crystal  symmetry  system  theory  remark  result
rubidium scandium hafnium sulfide RbSc13Hf6S32  P-1  -  r²SCAN+rVV10  -  net spin moment 0.00 μ_B/atom
As4Cs3Ga7Ge6  F-43m  -  r²SCAN+rVV10  -  K0 56 GPa
hafnium tantalum nitride HfTaN2  P4/mmm  -  r2SCAN meta-GGA  -  K0 315 GPa
tin niobium oxide Sn7Nb12O44  P-1  (1-10)-oriented surface  r2SCAN meta-GGA  may be polar  surface energy 1.13 J/m2
lanthanum hafnium niobium nitride LaHf2NbN4  R-3m  -  r2SCAN meta-GGA  -  volume per atom 12.7 Å^3/atom
cobalt nickel silicide Co10Ni3Si30  R-3m  -  r2SCAN meta-GGA  -  E_f -0.35 eV per atom
rhodium palladium gallium germanide RhPd4Ga2Ge  Pbam  (120)-oriented surface  r²SCAN+rVV10  -  work function φ 4.68 eV
OsPt3Sb3As3Te2  R3  -  r²SCAN+rVV10  -  volume per atom 20.9 Å^3/atom
C2I2O2Os  Fdd2  -  HSE06 hybrid DFT  -  theoretical E_gap 2.93 eV
ordered In0.25Al0.75Sb  Pmc21  -  r2SCAN meta-GGA  -  ion-clamped dielectric constant (r²SCAN) 10.79
potassium lanthanum bismuth telluride K5LaBi4Te10  C2/m  neutral v_Te, Te-rich  r²SCAN+rVV10  -  E_f 2.36 eV
Li8TaO6  P-1  -  r2SCAN meta-GGA  -  volume per atom 8.6 Å^3/atom